First-principles data

gaseous W(OMe)4⁺, doublet, cation of: tetramethoxotungsten; ωB97X-D3(BJ); zero-point energy 4.592 eV
gaseous Mo(OSi(OH)(OSiH3)2)Cl4; ωB97X-D3(BJ); dipole moment 2.38 D
non-crystalline In–Ga–Zn oxide with [In]:[Ga]:[Zn] = 2:1:3, O atom (bonded to 1 In, 1 Ga and 2 Zn at 1.90 to 2.19 Å), pristine, quenched model 2; HSE06 on r²SCAN geometries (remark: such values missed their lab check; a learned potential made the glass); quadrupole coupling C_Q of ¹⁷O -3.05 MHz
non-crystalline In–Ga–Zn oxide with [In]:[Ga]:[Zn] = 1:2:1, In atom (neighbours O at 2.09, 2.15, 2.55 and 2.64 Å; nearest metal In at 3.14 Å; 2.6 Å from the defect) with the most spin in its sphere at an O vacancy holding one H (charge 0; as H on metal; the missing O was bonded to 1 In and 2 Zn; nearest metals Zn at 1.8 Å, Zn at 1.8 Å, In at 2.6 Å, Ga at 3.3 Å and Ga at 3.7 Å); r²SCAN (remark: a learned potential made the glass; this form is never the stable one in HSE06); net s spin on the atom (in its PAW sphere) 0.247 electrons; net p spin on the atom (in its PAW sphere) 0.072 electrons; net d spin on the atom (in its PAW sphere) -0.002 electrons
Rh in Fm-3m, Mo migration by the vacancy mechanism, on Rh's site, paired with a vacancy of Rh; optB86b-vdW on r²SCAN geometries (remark: not checked against measurements; a lower, disordered structure isn't counted); migration barrier (in all three dimensions) 2.00 eV; top of the highest hop in which the guest moves (above the lowest guest-vacancy pair) 2.00 eV; solute-vacancy binding energy (positive if they attract) -0.05 eV
C (carbon) in Fd-3m, Se at a substitutional site, charge 0, atom: Se with 7 C at 1.83 to 2.38 Å, part of the defect; PBEsol ΔSCF on r²SCAN geometries (remark: such values missed their lab check, which had only other elements); core-level Se 3d binding-energy shift (relative to Se on C's site at charge +2) -4.68 eV
PtAl2 (platinum dialuminide) in Fm-3m, Cl-for-Al substitution; r²SCAN (remark: not checked against measurements); formation energy relative to that of Cl's most stable site (extreme Pt-rich limit, where a native defect costs no energy) 0.75 eV; formation energy relative to that of Cl's most stable site (extreme Al-rich limit, where a native defect costs no energy) 2.97 eV; formation energy relative to that of Cl's most stable site (chemical potentials midway between their two extremes) 1.86 eV
dissociation step *Mo(CH2CHCH2)(CO) → *Mo(CO) + *CH2CHCH2 on the (111) facet of Mo; RPBE//rev-vdW-DF2 (remark: the saddle has no imaginary mode on a rigid slab; DFT didn't follow the whole path); activation barrier from the adsorbed reactant 0.82 eV
gas-phase reaction Ru2Cl4(CO)6 → Ru2Cl4(CO)5 + CO; ωB97M-V//PBE0-D3(BJ) (remark: this method missed its lab check); reaction enthalpy at 298 K 33.2 kJ/mol
clean (100)-oriented TiN surface, reaction WCl5 → WCl4* + Cl* at a full inhibitor layer of aniline (bound by aniline → C6H6N* + ½ H2; 4.5 per nm²), A = 1.78 nm² per cell; r²SCAN+rVV10; Bader charge of the reacting Ti atom at the transition state 1.95 e; Bader charge of the reacting W atom at the transition state 2.03 e; Bader charge of the reacting Cl atom at the transition state -0.67 e
CCCCC* → CCC* + C2* on Al/Ni-terminated NiAl(110); RPBE//rev-vdW-DF2 (remark: not checked against measurements); reaction energy (each species adsorbed separately) 0.36 eV
gaseous Rh(C5Me5)⁻, quartet, anion of: (pentamethylcyclopentadienyl)rhodium; r²SCAN-D4//ωB97X-D3(BJ) (remark: the doublet is spin-contaminated, so the true gap may differ much); electronic energy of the doublet relative to the quartet 0.42 eV